crystal; space group; case; method; remark; result
MnIr2Co; P4/mmm; neutral V_Mn center, pure-element reservoirs, 32-atom supercell; DFT-PBEsol; doubtful; formation energy E_f 2.46 eV
Ta3Mo2Cr3N4; P4mm; neutral Mo vacancy (site 1 of 2), 48-atom cell, from the pure elements; PET-OMat-S (machine-learned potential); -; formation energy E_f 2.73 eV
InAsF6; R-3; (11-20) surface, 3.8 Å thick; MACE-MPA-0 (machine-learned potential); doubtful; specific surface energy 0.14 J/m²
Mg3LaY2Zn6In3; C2; -; SOGGA; doubtful: it includes the strain energy of another functional's geometry; formation energy from the elements -0.30 eV per atom
Cd3ZnS3Se; Amm2; neutral S_Se center, simulation box of 32 atoms; DFT-PBEsol; -; "calculated largest gap near E_F 0.832 eV; calculated energy gap between occupied and unoccupied states 0.832 eV"
La4YIn5; P4/mmm; (110) surface, 10.8 Å film; PET-OMat-S (machine-learned potential); -; specific surface energy 0.71 J/m²
Y3Mn2Ge7; P2/m; neutral V_Ge center (site 2 of 4), simulation box of 24 atoms; HISS; -; "electronic DOS in a window of about ±0.4 eV centered on the Fermi energy 0.335 states/eV per atom; spin polarization ratio near the Fermi energy -9.66 %; net spin magnetisation per cell 13.99 μ_B; largest local magnetic moment (spin contribution) 3.676 μ_B"
MgZn2Te3; C2221; (110) surface, 5.9 Å thick; AM05; -; E_vac − E_VBM 5.60 eV